First-principles data

PET-OMat-S (machine-learned potential) predicts that orthorhombic OsPt<sub>2</sub> intermetallic in Immm (remark: without LO-TO splitting) has a maximum zone-center phonon frequency (no LO-TO splitting) of 168 cm^-1.
DFT (PBEsol) predicts that zinc-blende boron arsenide has a conduction-band effective mass of 0.29 m_0.
DFT (PBEsol) gives cubic Ti (titanium) in Fm-3m a near-Fermi-level density of states (DOS, window half-width ≈ 0.2 eV) of 1.654 states/eV per atom, an average electron speed at the Fermi level of 3.551 10⁵ m/s, a modulus of rigidity (Hill average) of 36.84 GPa, an aggregate Young's modulus Y (VRH) of 99.81 GPa, a ΔE vs. HCP of 56.55 meV/atom and a polycrystalline Poisson's ratio ν (Hill average) of 0.355. Experiment gives Ti (P63/mmc) a shear modulus of 44.8 GPa (99.0% Ti), a Young's modulus of 110 GPa (annealed) and a Poisson's ratio of 0.31 (polycrystal, 298 K, typical value, isotropic).
DFT (PBEsol) predicts that orthorhombic hafnium tantalum oxide (HfTa<sub>3</sub>O<sub>8</sub>) in Cmmm has a theoretical density of 11.54 g/cm3, an average nearest-neighbour interatomic distance of 2.138 Å, a lattice parameter a of 7.058 Å, a lattice constant b of 9.868 Å, a c-axis lattice parameter of 3.509 Å and a mean distance d<sub>avg</sub> of the 4 nearest atoms from the Ta site of 2.138 Å.
PET-OMat-S (machine-learned potential) predicts that a sheet of ZrSeTe (-0.8% uniaxial strain in its plane, at right angles to a shortest lattice vector) has an energy relative to the unstrained structure of 0.402 meV/atom and an in-plane uniaxial stress (+ tensile, − compressive) of -0.365 N/m.
vdW-DF-cx gives PbSnO3 in P4/mbm an enthalpy of formation of -1.57 eV atom⁻¹.
DFT (PBE) gives HfMo2N3 in P-3m1 a theoretical density of 10.70 g/cm3, an average nearest-neighbour interatomic distance of 2.206 Å, a lattice parameter a of 2.924 Å and a c-axis lattice parameter of 17.28 Å.
PET-MAD-S 1.6 (machine-learned potential) gives trigonal aluminum gallium phosphide (Al<sub>5</sub>GaP<sub>6</sub>) in P31m (lattice fixed to that of Al<sub>5</sub>GaAs<sub>6</sub>) a C<sub>44</sub> of 37.99 GPa, a polycrystalline Poisson's ratio ν (Hill average) of 0.171, a longitudinal sound speed in the polycrystalline material of 6.894 km s⁻¹, a v<sub>t</sub> (polycrystal) of 4.344 km s⁻¹ and a Debye temperature from elastic constants of 501.0 K.
PW91 predicts that simple cubic bismuth has a near-Fermi-level density of states (DOS, window half-width ≈ 0.2 eV) of 0.565 states/eV per atom and an average electron speed at the Fermi level of 16.41 10⁵ m/s.
SCAN predicts that CoPt3Ge2Si2 in Pm (on the lattice of CoNi3Ge2Si2) has a calculated band gap E<sub>g</sub> of 0.00 eV.
Vashishta (force field) gives alpha-cristobalite silicon dioxide in P4<sub>3</sub>2<sub>1</sub>2 (+2% [110] uniaxial strain, lateral dimensions fixed) an energy relative to the unstrained structure of 0.960 meV/atom and a uniaxial stress (+ tensile, − compressive) of 1.122 GPa.
SevenNet-0 (machine-learned potential) predicts that monoclinic SnGe<sub>2</sub>Se<sub>3</sub> in Cm ((001) biaxial strain, ε = +1.6%) has a mean atomic volume of 26.3 Å^3/atom.
DFT (PBEsol) gives Mg3Zn5O8 in Cm (-1.5% uniaxial strain along [100]) a conduction-band effective mass of 0.22 m_0.
MACE-MPA-0+D3(BJ) (machine-learned potential) gives B1 zinc(II) oxide an enthalpy of formation of -1.48 eV atom⁻¹. Experimentally, ZnO (hexagonal, P63mc) has a formation enthalpy of -350.5 kJ/mol (298 K).
DFT-LDA gives monoclinic AgCu<sub>5</sub>Sn<sub>2</sub> intermetallic in Pm ((100) biaxial strain, ε = +3%) a near-Fermi-level density of states (DOS, window half-width ≈ 0.4 eV) of 0.264 states/eV per atom.
DFT (PBE) predicts that monoclinic Si<sub>3</sub>CO<sub>8</sub> in C2/m (4 GPa) has a mean atomic volume of 7.8 Å^3/atom.